Simulation summary

quartz-type GeO2, Pd-for-Ge substitution by DD-RSH-CAM → d_min(Pd–O), q = +4 1.88 Å, palladium displacement from the lattice site in the +4 charge state 1.67 Å, d_min(Pd–O), q = +3 1.84 Å, palladium displacement from the lattice site in the +3 charge state 1.56 Å, d_min(Pd–O), q = 0 1.86 Å, palladium displacement from the lattice site in the 0 charge state 0.09 Å
ferroelectric LiNbO3 (R3c), Pd on Li's site by DD-RSH-CAM (remark: this charge state isn't settled) → d_min(Pd–O), q = +5 1.92 Å, palladium displacement from the lattice site in the +5 charge state 0.33 Å, d_min(Pd–O), q = +4 1.91 Å, palladium displacement from the lattice site in the +4 charge state 0.30 Å, d_min(Pd–O), q = +3 1.94 Å, palladium displacement from the lattice site in the +3 charge state 0.28 Å